## amorphous InGaZnO4 generated with a cooling rate of 270 K/ps, Ga atom (bonded to 4 O at 1.82 to 1.90 Å), defect-free quenched configuration #3
LAK on r²SCAN geometries results
remark: such values missed their lab check; a learned potential made the glass; the sign means little, as η is near 1
NQCC C_Q for Ga-71: 11.9 MHz